Computed values

Q: What does r²SCAN on HSE06 geometries give for chromium substituting for boron (CrB) in cubic BN (charge -2, spin 5/2, about Td symmetry, nucleus: N with 4 B at 1.56 to 1.57 Å, 4.69 Å from the atom with the most spin, mean of 4 alike)?
A: The quadrupole coupling eQVzz/h of ¹⁴N is 0.06 MHz and the net spin on the atom (in its Voronoi cell) is 0.002 electrons.

Task: estimate the r²SCAN on HSE06 geometries result for osmium substituting for gallium (OsGa) in wurtzite GaN in P6₃mc (charge +3, spin 1, about C3v symmetry, nucleus: N with 1 Os at 1.86 Å and 3 Ga at 2.07 to 2.09 Å, 1.86 Å from the atom with the most spin, mean of 3 alike).
Answer: quadrupole coupling eQVzz/h of ¹⁴N 1.07 MHz and net spin on the atom (in its Voronoi cell) 0.137 electrons

Q: What does r²SCAN on HSE06 geometries give for B on Al's site next to C on N's site in wurtzite AlN in P63mc (charge +2, spin 1/2, about Cs symmetry, nucleus: N with 1 B at 1.51 Å and 3 Al at 1.92 to 2.00 Å, 2.57 Å from the atom with the most spin, mean of 2 alike) (remark: the sign means little, as η is near 1)?
A: The quadrupole coupling eQVzz/h of ¹⁴N is -1.22 MHz.

Task: estimate the r²SCAN on HSE06 geometries result for the silicon–carbon complex (SiN–CN) in beta-Si₃N₄ (charge -1, spin 1/2, on the N site with 3 Si at a mean 1.73 Å and the N site with 3 Si at a mean 1.73 Å, about C1 symmetry, nucleus: N with 3 Si at 1.71 to 1.75 Å, 1.75 Å from the atom with the most spin) (remark: this charge is never the stable one).
Answer: quadrupole coupling eQVzz/h of ¹⁴N -1.94 MHz and net spin on the atom (in its Voronoi cell) 0.055 electrons

Task: estimate the r²SCAN on HSE06 geometries result for the yttrium–nitrogen complex (YZr–NO) in baddeleyite (ZrO₂) (charge -1, spin 1/2, on the O site with 4 Zr at a mean 2.21 Å, about C1 symmetry, nucleus: N with 3 Zr at 2.17 to 2.25 Å and 1 Y at 2.46 Å, part of the defect and with the most spin) (remark: this charge is never the stable one).
Answer: quadrupole coupling eQVzz/h of ¹⁴N 5.87 MHz and net spin on the atom (in its Voronoi cell) 0.798 electrons

Task: estimate the r²SCAN on HSE06 geometries result for the nitrogen–indium complex (NO–InZn) in zincite (ZnO) (charge +1, spin 1/2, about C1 symmetry, nucleus: N with 3 Zn at 1.98 to 2.12 Å and 1 In at 2.07 Å, part of the defect and with the most spin).
Answer: quadrupole coupling eQVzz/h of ¹⁴N 4.29 MHz and net spin on the atom (in its Voronoi cell) 0.590 electrons

Q: What does r²SCAN on HSE06 geometries give for the nitrogen–nitrogen complex (NO–NO) in hexagonal La₂O₃ (charge +2, spin 1, on the O site with 6 La at a mean 2.73 Å and the O site with 4 La at a mean 2.39 Å, about Cs symmetry, nucleus: N with 1 N at 1.26 Å and 6 La at 2.69 to 3.08 Å, part of the defect and with the most spin)?
A: The quadrupole coupling eQVzz/h of ¹⁴N is 0.28 MHz and the net spin on the atom (in its Voronoi cell) is 0.819 electrons.

Q: What does r²SCAN on HSE06 geometries give for the nitrogen–boron complex (NO–BSi) in sinoite (Si₂N₂O) (charge +1, spin 1/2, about C1 symmetry, nucleus: N with 1 N at 1.53 Å and 1 Si at 1.75 Å, part of the defect and with the most spin)?
A: The quadrupole coupling eQVzz/h of ¹⁴N is -6.25 MHz and the net spin on the atom (in its Voronoi cell) is 0.834 electrons.

Q: What does r²SCAN on HSE06 geometries give for the nitrogen–nitrogen complex (NO–NO) in rock-salt MgO (charge +3, spin 1/2, about C2v symmetry, nucleus: N with 1 N at 1.19 Å and 6 Mg at 2.17 to 2.54 Å, part of the defect and with the most spin)?
A: The quadrupole coupling eQVzz/h of ¹⁴N is 3.44 MHz and the net spin on the atom (in its Voronoi cell) is 0.449 electrons.